Computed values

Crystal	Space group	Method	Shortest Si-Zr distance [Å]	Shortest Zr-Zr distance [Å]
Zr3Si	P4_2/n, no. 86	rev-vdW-DF2	2.746	2.964